ordered Na₀.₅Li₀.₅Cl₀.₅Br₀.₅ (R3m, rhombohedral), -2.25% axial strain along [0001] at fixed cross-section; DFT (PBE); average electron effective mass: 0.39 m_0